First-principles data

At the HSE06 on r²SCAN geometries level, an O atom (bonded to 2 In and 2 Ga; 3.76 Å from the defect) at interstitial H (charge +1; as a hydroxyl; nearest metals Ga at 2.4 Å, Ga at 2.6 Å, In at 2.7 Å, In at 2.8 Å and In at 2.8 Å) in InGaZnO$_4$ in the amorphous phase (remark: such values missed their lab check; a learned potential made the glass) shows an oxygen-17 quadrupolar coupling C_Q of -2.66 MHz.